Simulation summary

According to DFT-LDA, a (100)-oriented surface of LiO$_{3}$ (space group Imm2, No. 44) (8.2 Å thick film) has a WF of 5.57 eV.
According to r²SCAN, the point defect $\mathrm{Hg_{In}}$ (site 1 of 2) in Y$_{3}$Sc$_{3}$In$_{2}$N$_{8}$ (space group Pm, No. 6) (substituted fraction x = 1/4) has an energy of substitution of 3.14 eV.